First-principles data

Q: What does GGA-PBEsol give for RuNiGeSi(001) (space group P2₁, monoclinic) (film thickness 13.9 Å)?
A: The surface energy γ is 2.03 J m⁻².

Q: What does r2SCAN+SOC give for Zr₆Ga₂Al(10-10) (space group P-62m, hexagonal) (film thickness 19.5 Å) (remark: doubtful: it includes the strain energy of another functional's geometry)?
A: The surface energy γ is 1.90 J m⁻².

Q: What does r²SCAN give for zinc-blende ZnTe(110) (film thickness 12.8 Å)?
A: The surface energy γ is 0.32 J m⁻².
Experimentally, it has a surface energy of 0.56 J/m² ((110) face, fracture energy, fracture experiments).

Q: What does DFT-LDA give for ZrTiTe₃(010) (space group P2₁/m, monoclinic) (film thickness 7.6 Å) (remark: doubtful: it includes the strain energy of another functional's geometry)?
A: The surface energy γ is 0.86 J m⁻².

Task: estimate the r²SCAN result for Ta₂NbAsP₂(010) (space group Amm2, orthorhombic) (film thickness 10.0 Å).
Answer: surface energy γ 2.65 J m⁻²

Q: What does WC give for the (110) surface of LiTlSe2 (space group I-42d) (10.5 Å film) (remark: doubtful: it includes the strain energy of another functional's geometry)?
A: The surface energy γ is 0.34 J m⁻².

Q: What does GGA-PBEsol give for CaLaZn(100) (space group I4mm, tetragonal) (film thickness 7.2 Å)?
A: The surface energy γ is 0.90 J m⁻².

Task: estimate the DFT-LDA result for Sc₅SbSe₅(100) (space group C2/m, monoclinic) (film thickness 17.3 Å) (remark: doubtful: it includes the strain energy of another functional's geometry).
Answer: surface energy γ 1.47 J m⁻²

Task: estimate the GGA-PBEsol result for Ag₂Cr₂TiSe₆(10-10) (space group P-31m, trigonal) (film thickness 10.8 Å).
Answer: surface energy γ 0.55 J m⁻²

Q: What does r²SCAN give for the (110) surface of Ca₂V₂O₇ (calcium pyrovanadate) (space group C2/m, monoclinic) (film thickness 5.6 Å)?
A: The surface energy γ is 0.66 J m⁻².

Task: estimate the HSE result for the (11-20) surface of CdAl4As4Se (space group R3m) (8.1 Å film).
Answer: surface energy γ 0.66 J m⁻²

Task: estimate the HISS result for Ti₃Ta₂Ru₄Co(110) (space group P4mm, tetragonal) (film thickness 8.6 Å) (remark: doubtful: it includes the strain energy of another functional's geometry).
Answer: surface energy γ 2.53 J m⁻²

Q: What does GGA-PBEsol give for the (010) surface of Ca3Pt4Si2 (space group C2/m) (4.2 Å film)?
A: The surface energy γ is 1.18 J m⁻².

Task: estimate the optB88-vdW result for Pd₄BiAs₃(010) (space group Imm2, orthorhombic) (film thickness 6.0 Å) (remark: doubtful: it includes the strain energy of another functional's geometry).
Answer: surface energy γ 1.15 J m⁻²

Task: estimate the MACE-MPA-0 (machine-learned potential) result for VW₈(100) (space group I4/mmm, tetragonal) (film thickness 4.7 Å).
Answer: surface energy γ 4.21 J m⁻²

Task: estimate the mBEEF result for Y₂Pd₆B(0001) (space group R-3m, rhombohedral) (film thickness 9.3 Å) (remark: doubtful: it includes the strain energy of another functional's geometry).
Answer: surface energy γ 1.22 J m⁻²

Q: What does HSE give for Fe₂Sn₁₃(100) (space group P-1, triclinic) (film thickness 13.6 Å) (remark: doubtful: it includes the strain energy of another functional's geometry)?
A: The surface energy γ is 0.44 J m⁻².

Task: estimate the GGA-PBEsol result for the (110) surface of TaWMoSi6 (space group I4mm) (9.1 Å film).
Answer: surface energy γ 2.45 J m⁻²

Q: What does MEAM (force field) give for Co₂Fe(101) (space group I4/mcm, tetragonal) (film thickness 6.8 Å)?
A: The surface energy γ is 1.81 J m⁻².

Task: estimate the r²SCAN result for the (100) surface of Cu2Ge (space group P4/nmm) (9.2 Å film).
Answer: surface energy γ 1.23 J m⁻²

Q: What does GGA-PBEsol give for the (10-10) surface of MnHfSb2 (space group P-3m1) (3.4 Å film)?
A: The surface energy γ is 1.15 J m⁻².

Q: What does HSE give for V₈Mo₃(001) (space group C2/m, monoclinic) (film thickness 11.3 Å) (remark: doubtful: it includes the strain energy of another functional's geometry)?
A: The surface energy γ is 3.10 J m⁻².

Q: What does WC give for CoGeTe(001) (space group Pbca, orthorhombic) (film thickness 11.0 Å) (remark: doubtful: it includes the strain energy of another functional's geometry)?
A: The surface energy γ is 1.06 J m⁻².

Task: estimate the BEEF-vdW result for NbCuSe₂(11-20) (space group P6₃mc, hexagonal) (film thickness 7.0 Å) (remark: doubtful: it includes the strain energy of another functional's geometry).
Answer: surface energy γ 0.86 J m⁻²

Q: What does r²SCAN give for YSc₄N₅(100) (space group C2/m, monoclinic) (film thickness 9.3 Å)?
A: The surface energy γ is 3.12 J m⁻².

Q: What does MACE-MPA-0 (machine-learned potential) give for the (11-20) surface of Ti4N3 (space group R-3m) (4.5 Å film)?
A: The surface energy γ is 2.44 J m⁻².

Task: estimate the HSE12 result for MnCu₄In(10-10) (space group P6₃mc, hexagonal) (film thickness 12.7 Å) (remark: doubtful: it includes the strain energy of another functional's geometry).
Answer: surface energy γ 1.33 J m⁻²

Q: What does PET-MAD-S 1.6 (machine-learned potential) give for the (101) surface of Pd2CuAl3 (space group P4/mmm) (8.6 Å film)?
A: The surface energy γ is 1.80 J m⁻².

Q: What does GAM give for CsRbCaCl₄(100) (space group I4mm, tetragonal) (film thickness 5.3 Å) (remark: doubtful: it includes the strain energy of another functional's geometry)?
A: The surface energy γ is 0.16 J m⁻².

Q: What does HISS give for TiVMoCo(110) (space group F-43m, cubic) (film thickness 6.3 Å) (remark: doubtful: it includes the strain energy of another functional's geometry)?
A: The surface energy γ is 3.14 J m⁻².

Q: What does r²SCAN give for Ba₂HfSe₄(100) (space group I4/mmm, tetragonal) (film thickness 12.8 Å)?
A: The surface energy γ is 0.44 J m⁻².

Task: estimate the HSE result for Ir₃Ni(110) (space group Pmmm, orthorhombic) (film thickness 6.5 Å) (remark: doubtful: it includes the strain energy of another functional's geometry).
Answer: surface energy γ 2.53 J m⁻²